Computed values

| formula | case | functional | remark | result |
|---|---|---|---|---|
| P-4m2 GaAlAs2 with 3.4×10²⁰ Mg atoms/cm³ occupying 3.12% of the Al positions | ordered alloy, periodic array of neutral dopants, at the undoped r2SCAN lattice, no spin-orbit coupling | r2SCAN | not checked against measurements | E_VBM − EF (pristine host, rigid bands, equal hole concentration) 0.122 eV; density of states at the Fermi energy for a rigid-band model of the pristine host with equal hole density 4.7e+21 per eV per cm³ |
| P-4m2 InAlP2 doped with 1.4×10²¹ cm⁻³ Cd (12.5% of the Al sites) | ordered alloy, periodic array of neutral dopants, at the undoped r2SCAN lattice, no spin-orbit coupling | LAK on r2SCAN geometries | not checked against measurements; the band is ill-defined at some k-points | energy difference between the valence band edge and the Fermi level (Ev − EF) 0.199 eV; CBM position above EF 2.500 eV |
| copper-doped CdTe (F-43m) with a dopant concentration of 9.0×10²⁰ atoms/cm³ (6.25% of the cadmium replaced) | periodic array of neutral dopants, at the undoped r2SCAN+rVV10 lattice, no spin-orbit coupling | r2SCAN | not checked against measurements | penetration of the Fermi level into the valence band of the impurity-free host with as many holes in a uniform negative background 0.196 eV |
| bulk GaAs (F-43m) in which Ca substitutes for 6.25% of the Ga (N_Ca = 1.4×10²¹ cm⁻³) | periodic array of neutral dopants, at the undoped r2SCAN lattice, no spin-orbit coupling | TASK on r2SCAN geometries | not checked against measurements | energy difference between the valence band edge and the Fermi level (Ev − EF) 0.241 eV; CBM position above EF 1.826 eV |
| γ-InSe (R3m) doped with Cd on 3.12% of the In sites (5.3×10²⁰ cm⁻³) | bulk layered crystal, periodic array of neutral dopants, site beside 3 Se and 1 In (in its layer's lower half, along z), at the undoped r2SCAN+rVV10 lattice, site symmetry 3m, no spin-orbit coupling | LAK on r2SCAN+rVV10 geometries | not checked against measurements; another form is close in energy, and other methods may prefer it | energy difference between the valence band edge and the Fermi level (Ev − EF) 0.287 eV; CBM position above EF 1.413 eV |
| magnesium-doped InSb (F-43m) with a dopant concentration of 2.3×10²⁰ atoms/cm³ (1.56% of the indium replaced) | periodic array of neutral dopants, at the undoped r2SCAN+rVV10 lattice, no spin-orbit coupling | r2SCAN | not checked against measurements | penetration of the Fermi level into the valence band of the impurity-free host with as many holes in a uniform negative background 0.127 eV |
| SiGe (F-43m) with Zn on 3.12% of the Ge sites (7.3×10²⁰ cm⁻³) | ordered alloy, periodic array of neutral dopants, at the undoped r2SCAN lattice, no spin-orbit coupling | HSE06 on r2SCAN geometries | not checked against measurements | E_VBM − EF (pristine host, rigid bands, equal hole concentration) 0.446 eV; density of states at the Fermi energy for a rigid-band model of the pristine host with equal hole density 5.4e+21 per eV per cm³ |
| P-4m2 GaAlAs2 with 6.8×10²⁰ Zn atoms/cm³ occupying 6.25% of the Ga positions | ordered alloy, periodic array of neutral dopants, at the undoped r2SCAN lattice, no spin-orbit coupling | TASK on r2SCAN geometries | not checked against measurements | penetration of the Fermi level into the valence band of the impurity-free host with as many holes in a uniform negative background 0.192 eV |
| P-4m2 GaAlAs2 with 3.4×10²⁰ Be atoms/cm³ occupying 3.12% of the Al positions | ordered alloy, periodic array of neutral dopants, at the undoped r2SCAN lattice, no spin-orbit coupling | TASK on r2SCAN geometries | not checked against measurements | energy difference between the valence band edge and the Fermi level (Ev − EF) 0.126 eV; CBM position above EF 2.093 eV |
| CdTe (F-43m) with Sb on 6.25% of the Te sites (9.0×10²⁰ cm⁻³) | periodic array of neutral dopants, at the undoped r2SCAN+rVV10 lattice, no spin-orbit coupling | r2SCAN | not checked against measurements | E_VBM − EF (pristine host, rigid bands, equal hole concentration) 0.198 eV; density of states at the Fermi energy for a rigid-band model of the pristine host with equal hole density 7.1e+21 per eV per cm³ |
| bulk GaP (F-43m) in which C substitutes for 6.25% of the P (N_C = 1.5×10²¹ cm⁻³) | periodic array of neutral dopants, at the undoped r2SCAN lattice, no spin-orbit coupling | HSE06 on r2SCAN geometries | not checked against measurements | energy difference between the valence band edge and the Fermi level (Ev − EF) 0.331 eV; CBM position above EF 2.556 eV |
| mercury-doped GaAs (F-43m) with a dopant concentration of 6.9×10²⁰ atoms/cm³ (3.12% of the gallium replaced) | periodic array of neutral dopants, at the undoped r2SCAN lattice, no spin-orbit coupling | HSE06 on r2SCAN geometries | not checked against measurements | E_VBM − EF (pristine host, rigid bands, equal hole concentration) 0.228 eV; density of states at the Fermi energy for a rigid-band model of the pristine host with equal hole density 4.7e+21 per eV per cm³ |
| tin-doped GaAs (F-43m) with a dopant concentration of 6.9×10²⁰ atoms/cm³ (3.12% of the arsenic replaced) | periodic array of neutral dopants, at the undoped r2SCAN lattice, no spin-orbit coupling | HSE06 on r2SCAN geometries | not checked against measurements | penetration of the Fermi level into the valence band of the impurity-free host with as many holes in a uniform negative background 0.232 eV |
| sodium-doped ZnSe (F-43m) with a dopant concentration of 3.4×10²⁰ atoms/cm³ (1.56% of the zinc replaced) | periodic array of neutral dopants, at the undoped r2SCAN lattice, no spin-orbit coupling | LAK on r2SCAN geometries | not checked against measurements | E_VBM − EF (pristine host, rigid bands, equal hole concentration) 0.089 eV; density of states at the Fermi energy for a rigid-band model of the pristine host with equal hole density 5.8e+21 per eV per cm³ |
| beryllium-doped SiGe (F-43m) with a dopant concentration of 3.7×10²⁰ atoms/cm³ (1.56% of the germanium replaced) | ordered alloy, periodic array of neutral dopants, at the undoped r2SCAN lattice, no spin-orbit coupling | LAK on r2SCAN geometries | not checked against measurements | E_VBM − EF (pristine host, rigid bands, equal hole concentration) 0.289 eV; density of states at the Fermi energy for a rigid-band model of the pristine host with equal hole density 4.1e+21 per eV per cm³ |
| BAs (F-43m) with Be on 6.25% of the B sites (2.3×10²¹ cm⁻³) | periodic array of neutral dopants, at the undoped r2SCAN lattice, no spin-orbit coupling | TASK on r2SCAN geometries | not checked against measurements; the Fermi level is uncertain | energy difference between the valence band edge and the Fermi level (Ev − EF) 0.626 eV; CBM position above EF 2.134 eV |
| zinc-doped BAs (F-43m) with a dopant concentration of 5.7×10²⁰ atoms/cm³ (1.56% of the boron replaced) | periodic array of neutral dopants, at the undoped r2SCAN lattice, no spin-orbit coupling | r2SCAN | not checked against measurements | penetration of the Fermi level into the valence band of the impurity-free host with as many holes in a uniform negative background 0.252 eV |
| 2H-MoS2 (space group P63/mmc) with V replacing 3.12% of the Mo atoms (5.8×10²⁰ cm⁻³) | bulk layered crystal, periodic array of neutral dopants, at the undoped r2SCAN+rVV10 lattice, no spin-orbit coupling | HSE06 on r2SCAN+rVV10 geometries | not checked against measurements | E_VBM − EF (pristine host, rigid bands, equal hole concentration) 0.343 eV; density of states at the Fermi energy for a rigid-band model of the pristine host with equal hole density 2.7e+21 per eV per cm³ |
| P-4m2 Si3Ge with 1.9×10²⁰ Ga atoms/cm³ occupying 1.56% of the Ge positions | ordered alloy, periodic array of neutral dopants, at the undoped r2SCAN lattice, no spin-orbit coupling | r2SCAN | not checked against measurements | E_VBM − EF (pristine host, rigid bands, equal hole concentration) 0.124 eV; density of states at the Fermi energy for a rigid-band model of the pristine host with equal hole density 2.6e+21 per eV per cm³ |
| P-4m2 InAlP2 with 6.8×10²⁰ Cd atoms/cm³ occupying 6.25% of the In positions | ordered alloy, periodic array of neutral dopants, at the undoped r2SCAN lattice, no spin-orbit coupling | LAK on r2SCAN geometries | not checked against measurements | E_VBM − EF (pristine host, rigid bands, equal hole concentration) 0.201 eV; density of states at the Fermi energy for a rigid-band model of the pristine host with equal hole density 7e+21 per eV per cm³ |